DFT results

Q: What does DD-PBE0 on HSE06 geometries give for La on Zr's site next to a vacancy of O in monoclinic ZrO2 (P21/c) (charge +2, spin 1/2, on the O site with 3 Zr at a mean 2.09 Å, about C1 symmetry, nucleus: Zr with 7 O at 2.04 to 2.25 Å, 2.21 Å from the atom with the most spin) (remark: the isotropic part is numerically unsure by about 3 MHz; the isotropic part lacks core polarization)?
A: The isotropic ⁹¹Zr hyperfine coupling a is 8.43 MHz.

Task: estimate the DFT (r2SCAN) result for an In atom (bonded to 5 O; to 6 O without the defect; 3.16 Å from the defect) at interstitial H (charge -1; as a hydroxyl; nearest metals Zn at 2.5 Å, Zn at 2.6 Å, Zn at 2.7 Å, Zn at 2.8 Å and Zn at 2.9 Å) in amorphous In-Zn oxide (In:Zn = 1:2) (remark: not checked against measurements; a learned potential made the glass; it may ionize in a larger cell; metals trap two of the electrons, and in HSE06 such forms are almost never as stable as charge +1; includes a lasting rearrangement of the glass; without the cell's charged background, about 0.2 eV higher per unit of positive charge; with the core hole its sign may differ).
Answer: initial-state In 1s binding-energy shift (relative to its element's mean in the defect-free film) 0.12 eV and initial-state In 1s binding-energy shift (relative to the same atom without the defect) 0.24 eV

Q: What does harmonic transition-state theory on optB88-vdW//rev-vdW-DF2 give for SiH₂I₂(a) → SiHI₂(a) + H(a) on Si-terminated NbSi₂(101̄2) predosed to a coverage of 6.5 Br atoms/nm² (slab cell with a surface area of 1.53 nm²) (remark: the same calculation in rev-vdW-DF2 missed its lab check on clean surfaces' barriers; the surface itself rearranges; the layer rearranges into a higher form than its reference, and a lower one may exist; the barrier may be far too high, as the top wasn't joined to the reactant; no saddle, as the path falls straight to the products)?
A: The log10 of the forward rate constant in s⁻¹ (200 °C) is -1.1, the log10 of the forward rate constant in s⁻¹ (300 °C) is 1.2, the log10 of the forward rate constant in s⁻¹ (400 °C) is 2.9, the log10 of the backward rate constant in s⁻¹ (300 °C, per site at unit coverages) is 4.7 and the log10 of the reaction probability per collision from the gas (300 °C, if the layer doesn't block it) is -10.9.

Q: What does PBEsol (partly with r2SCAN force constants) + T-matrix and Boltzmann transport give for a F dopant on a C site in 3C-CSi (q = +2, S = 1/2, n_def = 1 × 10²⁰ cm⁻³, no scattering by free electrons or holes) (remark: the same calculation in r2SCAN missed its lab check on dopants that give free carriers; the defect's scattering is probably a little low; leaves out scattering by the defect's spin or reorientation; may not be converged in the phonon mesh; from a small supercell, whose images affect the defect strongly; rough, as an atom is too loosely held to be harmonic)?
A: The lattice thermal conductivity at 300 K (with only the defect's force-constant change) is 181 W/(m K).

Q: What does rev-vdW-DF2//r2SCAN+rVV10 give for the reaction Al* + F* + SiH4(g) → AlH* + SiH3F(g) at a top Al atom (originally bonded to 6 F) on 6-fold site of α-AlF₃(011̄2) (1.92 nm² slab cell) (remark: not checked against measurements)?
A: The reaction energy of the ligand's uptake is 0.71 eV.

Task: estimate the LAK on r2SCAN geometries result for GaAs:Sn (F-43m, N_Sn = 6.9×10²⁰ cm⁻³, 3.12% of As sites) (periodic neutral impurities, r2SCAN lattice of the undoped host, spin-orbit coupling neglected) (remark: not checked against measurements).
Answer: Fermi level below the valence band edge (undoped host with as many holes in rigid bands) 0.222 eV and density of states at the Fermi level (undoped host with as many holes in rigid bands) 4.9e+21 per eV per cm³

Q: What does HSE06 (relaxed in HSE06) give for chlorine incorporated in place of oxygen in the amorphous InGaZnO₄ network (fourfold O site in the pristine host, with Ga at 1.92 Å and Zn at 1.94, 1.99 and 2.06 Å) (remark: a learned potential made the glass; not checked against measurements; one site in one model)?
A: The Fermi level, counted upwards from the conduction band minimum, at which the ion takes two electrons and parts into a neutral O vacancy and a distant ion (charge +1) is 0.97 eV.

Task: estimate the optB86b-vdW on r2SCAN geometries result for Zn on C's site in W2C (P-31m) (the lowest of the inequivalent sites, rich limits set by the pure elements or spontaneous vacancies, ignoring other compounds) (remark: not checked against measurements).
Answer: solution energy (W-rich, Zn from bulk Zn) 4.02 eV and solution energy (C-rich, Zn from bulk Zn) 4.18 eV